cubic SiC (space group F-43m), Ti_Si at the Si core of the 30° Shockley partial dislocation, Burgers vector 1/6⟨112⟩, line along ⟨110⟩, glide plane (111), core structure: glide set, with its core atoms paired along the line, one defect per 12.3 Å of line by DFT (r2SCAN) => distance between Ti and its closest neighboring atom at the core, charge 0 2.02 Å, net atomic charge of Ti at the dislocation core from Löwdin population analysis, charge state 0 1.20 e, separation between the most favourable binding site and the centre of the dislocation core in charge state 0 2.5 Å, excess Voronoi volume of its most stable site in the clean dislocation core, for charge state 0 5.8 %
extra Ti atom in organosilicate glass (SiCOH) whose bridges are one-quarter CH2, q = +3, average of the lowest-energy sites of the cells by DFT (r2SCAN) (remark: this method missed its lab check; the glass is a bond-switching model) => nearest-neighbor distance of Ti 1.99 Å